Computed values

[transition-state theory with Eckart tunneling on PW6B95-D3(BJ)//ωB97X-D3(BJ)] SnCl4 + Si2Cl6 → Sn(SiCl3)Cl3 + SiCl4 (silylation, gas phase) (remark: not checked against measurements): base-10 logarithm of the limiting high-pressure rate constant k∞ in cm³ molecule⁻¹ s⁻¹ at 100 °C = -48.5, base-10 logarithm of the limiting high-pressure rate constant k∞ in cm³ molecule⁻¹ s⁻¹ at 200 °C = -41.5, base-10 logarithm of the limiting high-pressure rate constant k∞ in cm³ molecule⁻¹ s⁻¹ at 300 °C = -36.9, base-10 logarithm of the limiting high-pressure rate constant k∞ in cm³ molecule⁻¹ s⁻¹ at 400 °C = -33.6
[transition-state theory with Eckart tunneling on ωB97M-V//ωB97X-D3(BJ)] gas-phase protolysis Cu(P(CH3)3)(acac) + HCl → Cu(P(CH3)3)Cl + Hacac, Hacac: acetylacetone (enol), acac: acetylacetonate (remark: this method missed its lab check on rates; overstated, as the saddle lies below the reactants): base-10 logarithm of the limiting high-pressure rate constant k∞ in cm³ molecule⁻¹ s⁻¹ at 100 °C = -10.0, base-10 logarithm of the limiting high-pressure rate constant k∞ in cm³ molecule⁻¹ s⁻¹ at 200 °C = -10.8, base-10 logarithm of the limiting high-pressure rate constant k∞ in cm³ molecule⁻¹ s⁻¹ at 300 °C = -11.3, base-10 logarithm of the limiting high-pressure rate constant k∞ in cm³ molecule⁻¹ s⁻¹ at 400 °C = -11.7
[transition-state theory with Eckart tunneling on PW6B95-D3(BJ)//ωB97X-D3(BJ)] gas-phase protolysis Pt(CH3)2(cod) + HN(CH3)2 → Pt(N(CH3)2)(CH3)(cod) + CH4, cod: 1,5-cyclooctadiene (remark: the same calculation in ωB97M-V missed its lab check on rates): base-10 logarithm of the limiting high-pressure rate constant k∞ in cm³ molecule⁻¹ s⁻¹ at 100 °C = -37.0, base-10 logarithm of the limiting high-pressure rate constant k∞ in cm³ molecule⁻¹ s⁻¹ at 200 °C = -32.7, base-10 logarithm of the limiting high-pressure rate constant k∞ in cm³ molecule⁻¹ s⁻¹ at 300 °C = -29.8, base-10 logarithm of the limiting high-pressure rate constant k∞ in cm³ molecule⁻¹ s⁻¹ at 400 °C = -27.7
[transition-state theory with Eckart tunneling on PBE0-D3(BJ)//ωB97X-D3(BJ)] gas-phase abstraction Hf(N(CH3)2)3Cp + CH3 → Hf(CH3NCH2)(N(CH3)2)2Cp + CH4 (remark: not checked against measurements): base-10 logarithm of the limiting high-pressure rate constant k∞ in cm³ molecule⁻¹ s⁻¹ at 100 °C = -15.4, base-10 logarithm of the limiting high-pressure rate constant k∞ in cm³ molecule⁻¹ s⁻¹ at 200 °C = -15.0, base-10 logarithm of the limiting high-pressure rate constant k∞ in cm³ molecule⁻¹ s⁻¹ at 300 °C = -14.8, base-10 logarithm of the limiting high-pressure rate constant k∞ in cm³ molecule⁻¹ s⁻¹ at 400 °C = -14.5
[transition-state theory with Eckart tunneling on PBE0-D3(BJ)//ωB97X-D3(BJ)] homogeneous gas reaction RhH(CO)4 + F → Rh(CO)4 + HF (abstraction by F) (remark: not checked against measurements; in ωB97M-V at 300 °C it's limited by collisions, so only an upper bound; overstated, as the saddle lies below the reactants): base-10 logarithm of the limiting high-pressure rate constant k∞ in cm³ molecule⁻¹ s⁻¹ at 100 °C = -9.3, base-10 logarithm of the limiting high-pressure rate constant k∞ in cm³ molecule⁻¹ s⁻¹ at 200 °C = -9.2, base-10 logarithm of the limiting high-pressure rate constant k∞ in cm³ molecule⁻¹ s⁻¹ at 300 °C = -9.2, base-10 logarithm of the limiting high-pressure rate constant k∞ in cm³ molecule⁻¹ s⁻¹ at 400 °C = -9.1
[transition-state theory with Eckart tunneling on r²SCAN-D4//ωB97X-D3(BJ)] gas-phase Al(CH3CH(CH3)O)(CH3)2 + CH3CH2OH → Al(CH3CH2O)(CH3)2 + CH3CH(CH3)OH (remark: the same calculation in ωB97M-V missed its lab check on rates; overstated, as the saddle lies below the reactants): base-10 logarithm of the limiting high-pressure rate constant k∞ in cm³ molecule⁻¹ s⁻¹ at 100 °C = -9.7, base-10 logarithm of the limiting high-pressure rate constant k∞ in cm³ molecule⁻¹ s⁻¹ at 200 °C = -9.6, base-10 logarithm of the limiting high-pressure rate constant k∞ in cm³ molecule⁻¹ s⁻¹ at 300 °C = -9.7, base-10 logarithm of the limiting high-pressure rate constant k∞ in cm³ molecule⁻¹ s⁻¹ at 400 °C = -10.3
[transition-state theory with Eckart tunneling on ωB97M-V//ωB97X-D3(BJ)] gas-phase oxidative addition of CH3OH to the iridium complex Ir(hfac)(CO), yielding IrH(CH3O)(hfac)(CO), hfac: hexafluoroacetylacetonate (remark: this method missed its lab check on rates; overstated, as the saddle lies below the reactants; may be far slower at low pressure): base-10 logarithm of the limiting high-pressure rate constant k∞ in cm³ molecule⁻¹ s⁻¹ at 100 °C = -9.4, base-10 logarithm of the limiting high-pressure rate constant k∞ in cm³ molecule⁻¹ s⁻¹ at 200 °C = -10.0, base-10 logarithm of the limiting high-pressure rate constant k∞ in cm³ molecule⁻¹ s⁻¹ at 300 °C = -10.7, base-10 logarithm of the limiting high-pressure rate constant k∞ in cm³ molecule⁻¹ s⁻¹ at 400 °C = -11.2
[transition-state theory with Eckart tunneling on ωB97M-V//ωB97X-D3(BJ)] protonolysis reaction Ta(CH3O)5(g) + HCl(g) → Ta(CH3O)4Cl(g) + CH3OH(g) (remark: this method missed its lab check on rates; overstated, as the saddle lies below the reactants): base-10 logarithm of the limiting high-pressure rate constant k∞ in cm³ molecule⁻¹ s⁻¹ at 100 °C = -10.5, base-10 logarithm of the limiting high-pressure rate constant k∞ in cm³ molecule⁻¹ s⁻¹ at 200 °C = -11.1, base-10 logarithm of the limiting high-pressure rate constant k∞ in cm³ molecule⁻¹ s⁻¹ at 300 °C = -11.6, base-10 logarithm of the limiting high-pressure rate constant k∞ in cm³ molecule⁻¹ s⁻¹ at 400 °C = -11.9
[transition-state theory with Eckart tunneling on PW6B95-D3(BJ)//ωB97X-D3(BJ)] gas-phase abstraction Cu(hfac)(vtms) + OH → Cu(Si(CH2)(CH3)2(CHCH2))(hfac) + H2O, hfac: hexafluoroacetylacetonate, vtms: vinyltrimethylsilane, SiC5H12 (remark: not checked against measurements; overstated, as the saddle lies below the reactants): base-10 logarithm of the limiting high-pressure rate constant k∞ in cm³ molecule⁻¹ s⁻¹ at 100 °C = -9.7, base-10 logarithm of the limiting high-pressure rate constant k∞ in cm³ molecule⁻¹ s⁻¹ at 200 °C = -10.4, base-10 logarithm of the limiting high-pressure rate constant k∞ in cm³ molecule⁻¹ s⁻¹ at 300 °C = -11.0, base-10 logarithm of the limiting high-pressure rate constant k∞ in cm³ molecule⁻¹ s⁻¹ at 400 °C = -11.3
[transition-state theory with Eckart tunneling on PBE0-D3(BJ)//ωB97X-D3(BJ)] the gas-phase protolysis Rh(CH2CHCH2)(CO)2 + HBr → RhBr(CO)2 + CH3CHCH2 (remark: the same calculation in ωB97M-V missed its lab check on rates): base-10 logarithm of the limiting high-pressure rate constant k∞ in cm³ molecule⁻¹ s⁻¹ at 100 °C = -18.3, base-10 logarithm of the limiting high-pressure rate constant k∞ in cm³ molecule⁻¹ s⁻¹ at 200 °C = -17.3, base-10 logarithm of the limiting high-pressure rate constant k∞ in cm³ molecule⁻¹ s⁻¹ at 300 °C = -16.6, base-10 logarithm of the limiting high-pressure rate constant k∞ in cm³ molecule⁻¹ s⁻¹ at 400 °C = -16.1
[transition-state theory with Eckart tunneling on ωB97M-V//ωB97X-D3(BJ)] protonolysis reaction GaF3(g) + CH3SH(g) → Ga(CH3S)F2(g) + HF(g) (remark: this method missed its lab check on rates; overstated, as the saddle lies below the reactants): base-10 logarithm of the limiting high-pressure rate constant k∞ in cm³ molecule⁻¹ s⁻¹ at 100 °C = -9.5, base-10 logarithm of the limiting high-pressure rate constant k∞ in cm³ molecule⁻¹ s⁻¹ at 200 °C = -9.8, base-10 logarithm of the limiting high-pressure rate constant k∞ in cm³ molecule⁻¹ s⁻¹ at 300 °C = -10.3, base-10 logarithm of the limiting high-pressure rate constant k∞ in cm³ molecule⁻¹ s⁻¹ at 400 °C = -10.8
[transition-state theory with Eckart tunneling on PBE0-D3(BJ)//ωB97X-D3(BJ)] the gas-phase protolysis AlH(CH3)2 + (CH3)2NNH2 → AlH(CH3N(CH3)NH)(CH3) + CH4 (remark: the same calculation in ωB97M-V missed its lab check on rates): base-10 logarithm of the limiting high-pressure rate constant k∞ in cm³ molecule⁻¹ s⁻¹ at 100 °C = -16.0, base-10 logarithm of the limiting high-pressure rate constant k∞ in cm³ molecule⁻¹ s⁻¹ at 200 °C = -15.9, base-10 logarithm of the limiting high-pressure rate constant k∞ in cm³ molecule⁻¹ s⁻¹ at 300 °C = -15.7, base-10 logarithm of the limiting high-pressure rate constant k∞ in cm³ molecule⁻¹ s⁻¹ at 400 °C = -15.6